Simulation summary

Task: estimate the PBEsol result for HfTa2Nb3N6 (P-6m2, No. 187).
Answer: average DOS within approximately ±0.4 eV of the Fermi level 0.226 states/eV per atom

Q: What does TM give for a (11-20) slab of Sc6TeO12 (R-3, No. 148) (9.2 Å thick layer) (remark: doubtful: it includes the strain energy of another functional's geometry)?
A: The surface energy σ is 1.53 J/m².

Task: estimate the r2SCAN result for SrIrZn2 (R-3m, No. 166).
Answer: average volume per atom 21.6 Å^3/atom

Task: estimate the PET-OMat-S (machine-learned potential) result for a neutral Co vacancy (next to 5 Hf and 3 Zr) in Hf3ZrCo4 (R-3m) (32-atom cell, from the pure elements).
Answer: E_f 1.13 eV

Task: estimate the HSE06+D3(BJ) result for Va_S[0] (site 1 of 4) in SnPtS4 (P-3m1, No. 164) (supercell size: 36 atoms, reference: pure elements) (remark: doubtful: it includes the strain energy of another functional's geometry).
Answer: E_f 2.14 eV

Task: estimate the HSE06 result for a (001) slab of Sr2ZnO3 (C2/c, No. 15) (5.9 Å thick layer).
Answer: ionisation energy 5.23 eV

Q: What does r2SCAN+D3(BJ)-ATM+SOC give for a (100) slab of PtB (I4/mmm, No. 139) (9.5 Å thick layer)?
A: The surface energy σ is 2.33 J/m².

Q: What does r2SCAN give for Cd_Sn in La2Ga2Sn (P4/mbm, No. 127) (1 in every 6 substituted)?
A: The substitution energy E_sub is 0.61 eV.

Q: What does PBEsol give for Ni6ZnCdO14 (R3) (remark: doubtful)?
A: The me* is 2.52 m₀.

Task: estimate the r2SCAN+D3(BJ)-ATM result for Ge substituting for Si (site 1 of 2) in coesite (SiO2) (C2/c) (1 in 8).
Answer: calculated widest band gap in the vicinity of the Fermi level 5.974 eV and calculated energy gap between occupied and unoccupied states 5.974 eV
In the lab, undoped SiO2 (amorphous) shows a band gap of 8.8 eV (photoconductivity threshold taken as the gap).

Q: What does r2SCAN+rVV10 give for a 2D slab of HPbOI (C2/m, No. 12) (3L)?
A: The ionisation energy is 6.00 eV.

Q: What does HSE06 give for a (11-20) slab of MgAcReO6 (P312, No. 149) (10.5 Å thick layer) (remark: doubtful: it includes the strain energy of another functional's geometry)?
A: The surface energy σ is 0.93 J/m².

Q: What does r2SCAN+D3(BJ) give for As_N (site 4 of 4) in Mg2SnSiN4 (P21, No. 4) (1 in every 16 substituted)?
A: The calculated widest band gap in the vicinity of the Fermi level is 2.005 eV and the calculated energy gap between occupied and unoccupied states is 2.005 eV.

Task: estimate the LDA result for S substituting for O (next to 2 Bi) in Bi6MoO12 (R-3) (1 in 24) (remark: doubtful: it includes the strain energy of another functional's geometry).
Answer: substitution energy E_sub 4.44 eV

Task: estimate the PBEsol result for a (010) slab of Sr2Ag2ZrS5 (C2/m, No. 12) (7.7 Å thick layer).
Answer: ionisation energy 5.40 eV

Q: What does PBEsol give for a (010) slab of ScZr4In (Cmmm, No. 65) (14.1 Å thick layer)?
A: The work function φ is 4.04 eV.

Q: What does LDA give for a (10-10) slab of Co2AlSi2 (P-3m1, No. 164) (13.5 Å thick layer)?
A: The work function φ is 5.02 eV.

Task: estimate the r2SCAN result for a (010) slab of WMo2Ge6 (Immm, No. 71) (12.3 Å thick layer).
Answer: average nearest-neighbor distance ⟨dNN⟩ 2.655 Å, film thickness t from the outermost nuclear positions 10.83 Å and minimum atomic pair distance r_min 2.621 Å

Task: estimate the DD-r2SCANH result for Ge_Se in Ag3NO3Se (R3c, No. 161) (1 in every 4 substituted).
Answer: calculated energy gap between occupied and unoccupied states 1.143 eV, net magnetic moment of the simulation cell (spin only) 2 μ_B and highest spin moment of any atom 0.715 μ_B

Q: What does rev-vdW-DF2 give for a (100) slab of In3B2PAs4 (Imm2, No. 44) (7.6 Å thick layer)?
A: The average DOS within approximately ±0.2 eV of the Fermi level is 0.121 states/eV per atom.

Task: estimate the PBEsol+DMFT result for ZrNbMn2 (P4/mmm, No. 123).
Answer: max. long-lived d moment (PM state) 0.324 μ_B, largest instantaneous d-shell magnetic moment 1.890 μ_B and ratio of the quasiparticle effective mass to the band mass 1.389

Task: estimate the PBEsol result for Ti8Ir2AgAu (I4/mmm, No. 139).
Answer: average DOS within approximately ±0.4 eV of the Fermi level 0.610 states/eV per atom and mixing energy relative to Ti4IrAu and Ti4IrAg in the P4/mmm structure -3.050 meV per atom

Task: estimate the MACE-MPA-0 (machine-learned potential) result for a (101) slab of tetragonal Cr2B (9.8 Å thick layer).
Answer: surface energy σ 3.18 J/m²

Task: estimate the r2SCAN result for Cd3HgZnS5 (R3m, No. 160).
Answer: ΔHf -0.72 eV/atom

Q: What does PBEsol+D3(BJ) give for BaSrCa4P4 (C2/m, No. 12) (remark: doubtful: it includes the strain energy of another functional's geometry)?
A: The ΔHf is -1.15 eV/atom.

Task: estimate the HSE12s result for Sc4Rh2CuZn (R-3m, No. 166).
Answer: average DOS within approximately ±0.4 eV of the Fermi level 0.511 states/eV per atom

Q: What does HSE06 give for LaPt4Ge12 (Im-3, No. 204)?
A: The average DOS within approximately ±0.4 eV of the Fermi level is 0.398 states/eV per atom.

Q: What does r2SCAN give for Va_Mg[0] (next to 3 S and 1 Se) in Mg3Zn4S2Se5 (R3m, No. 160) (calculated in a cell of 42 atoms)?
A: The average outward displacement of the defect's nearest neighbors is 0.042 Å and the largest atomic shift in the host crystal is 0.218 Å.

Task: estimate the rVV10 result for Mo_W[0] (site 1 of 2) in NbW2MoTe8 (P3m1, No. 156) (calculated in a cell of 36 atoms).
Answer: average DOS within approximately ±0.4 eV of the Fermi level 0.347 states/eV per atom

Q: What does PBEsol give for LaIr2Ge2 (P4/nmm, No. 129)?
A: The average volume per atom is 18.4 Å^3/atom.

Q: What does HSE06 give for a (100) slab of ZrS (P4/nmm, No. 129) (5.4 Å thick layer)?
A: The calculated energy gap is 0.00 eV.
Measurements on bulk ZrS (NaCl type, Fm-3m) find a band gap of 0 eV (a metal, no gap).

Q: What does PBEsol give for La3Ni2N3SbP (Cmcm, No. 63)?
A: The average volume per atom is 16.6 Å^3/atom.